Computed values

Within rev-vdW-DF2, atomic nitrogen incorporated interstitially just below the (110)-oriented Mo surface (N coverage of 1.8 atoms/nm², most favorable site at most 2.15 Å beneath the surface) (remark: this method missed its lab check on pure metals) is found to have an E_abs = E(host + N) − E(host) − [E(NH₃, gas) − 3/2 E(H₂, gas)] of 0.66 eV and an E − E(N on surface) of 1.66 eV.
atomic hydrogen incorporated interstitially just below the (111)-oriented Cu surface (H coverage of 2.0 atoms/nm², most favorable site at most 2.15 Å beneath the surface) was studied in RPBE on rescaled rev-vdW-DF2 geometries (remark: the same calculation in rev-vdW-DF2 missed its lab check on pure metals), where its dissolution energy of hydrogen (reference: 0.5 H₂ gas, negative means exothermic) equals 0.60 eV and its E − E(H on surface) equals 0.67 eV.
atomic nitrogen incorporated interstitially just below the (111)-oriented Al surface (2.0 N atoms/nm², lowest-energy site 2.15–4.3 Å below the surface) was studied in RPBE on rescaled rev-vdW-DF2 geometries (remark: the same calculation in rev-vdW-DF2 missed its lab check on pure metals), where its E_abs = E(host + N) − E(host) − [E(NH₃, gas) − 3/2 E(H₂, gas)] equals 0.41 eV and its E − E(N on surface) equals 0.30 eV.
a subsurface C interstitial in RhAl(110) (Al/Rh termination) (1.3 C atoms/nm², lowest-energy site 2.15–4.3 Å below the surface) was studied in rev-vdW-DF2 (remark: this method missed its lab check on pure metals), where its E_abs (C reference: CH₄(g) − 2 H₂(g), exothermic if < 0) equals 4.72 eV and its E − E(C on surface) equals 1.72 eV.